Simulation summary

Compound & Symmetry & Case & Functional & Remark & Result \\
\hline
rhombohedral potassium calcium triiodide (KCaI₃) & R3̄ & - & PBEsol & - & C44 4.94 GPa; highest phonon frequency at q = 0 for the cell used in the calculation 193.8 cm⁻¹; Poisson's ratio νH in the Hill approximation 0.357; polycrystalline longitudinal elastic wave velocity vl 2.310 km s⁻¹; transverse elastic wave velocity in the polycrystal 1.089 km s⁻¹; θD from elastic constants 103.7 K \\
monoclinic InGa₅Se₅S & Cm & at 2 GPa & r²SCAN+D3(BJ) & - & lowest zone-centre optic mode frequency (negative when imaginary) 55.70 cm⁻¹ \\
orthorhombic CaCu₂GeS₄ & I222 & - & evGW0@r²SCAN & - & calculated bandgap 2.28 eV \\
tetragonal Ca₃Ga₂O₆ & I4/mmm & - & PBEsol & - & C13 67.19 GPa; C33 235.3 GPa; C44 55.25 GPa; Poisson's ratio νH in the Hill approximation 0.351 \\
orthorhombic ordered Ga₀.₅Al₀.₅As₀.₂₅P₀.₅Sb₀.₂₅ & Cmm2 & - & r2SCAN & - & ΔHf -0.46 eV/atom \\
rhombohedral Pd₂PtSe₆ & R3̄ & - & rev-vdW-DF2 & doubtful: it includes the strain energy of another functional's geometry & E_mix (ref. PdSe₂ and PtSe₂, both P3̄m1) 2.229 meV/atom \\
HfZr2GeO8 & I-42m & - & r²SCAN+D3(BJ) & - & average electronic part of the relative permittivity 4.690; mean long-wavelength refractive index 2.166; optical birefringence (extraordinary minus ordinary) -0.090 \\
orthorhombic ordered Mg₀.₅Cd₀.₅S₀.₅Se₀.₅ & Pmm2 & +0.8% biaxial strain in the (010) plane & PET-MAD-S 1.6+D3(BJ) (machine-learned potential) & - & cell volume per atom 25.4 Å^3/atom \\
monoclinic ordered Hf₀.₅Zr₀.₅MoSi & Cm & - & PET-MAD-S 1.6 (machine-learned potential) & - & Voigt–Reuss–Hill shear modulus 99.98 GPa; VRH-averaged elastic modulus E 247.9 GPa; Poisson's ratio νH in the Hill approximation 0.240; polycrystalline longitudinal elastic wave velocity vl 5.791 km s⁻¹; transverse elastic wave velocity in the polycrystal 3.388 km s⁻¹; θD from elastic constants 439.8 K \\
rhombohedral Sc₂NO & R3̄m & - & LDA & - & ΔHf -2.98 eV/atom \\
monoclinic InSbSTe₂ & C2/m & - & rVV10 & - & cell volume per atom 30.4 Å^3/atom \\
CaCd2O3 & P-3m1 & - & HSE06 & - & calculated Eg (direct) 2.079 eV \\
NaRuF6 & R-3 & +1% biaxial strain in the (0001) plane & BLYP & - & magnetic moment per atom 0.38 μB/atom \\
hexagonal Hf₃NbC₂N₂ & P6̄m2 & - & PBEsol & - & bulk resistivity at room temperature 27.2 μΩ cm \\
GaP & I4/m & at 1 GPa & SOGGA & - & mean density of states in a window of roughly ±0.2 eV centred on EF 0.326 states/eV per atom \\
rhombohedral CsIrTe₂ & R3̄m & +2.25% uniaxial strain along [0001] & PBEsol & - & cell volume per atom 30.3 Å^3/atom \\